formula, space group, case, theory, remark, result
3C-SiC, F-43m, "Si on C's site, 3C polytype, charge +1, spin 1/2, about Cs symmetry, nucleus: C with 4 Si at 1.85 to 1.90 Å, 3.18 Å from the atom with the most spin", r2SCAN on HSE06 geometries, in a test radical the isotropic part was over 25% off the all-electron value, A_iso(¹³C) 12.6 MHz; axial component b of the carbon-13 hyperfine tensor (A∥ = a + 2b) 6.39 MHz
C, "Fd-3m, #227", "nearest-neighbor B_{C}–Mg_{C} pair, charge +1, spin 1, about C3v symmetry, nucleus: C with 3 C at 1.48 to 1.50 Å and 1 Mg at 1.92 Å, with the most spin, mean of 3 alike", hybrid DFT (HSE06), -, A_iso(¹³C) 38.5 MHz; axial component b of the carbon-13 hyperfine tensor (A∥ = a + 2b) 25.2 MHz; ∫(ρ↑ − ρ↓) dV over the atom's Voronoi cell 0.417 electrons; atomic s spin population ρs (PAW sphere) 0.020 electrons; site-projected net spin of p character (PAW sphere) 0.272 electrons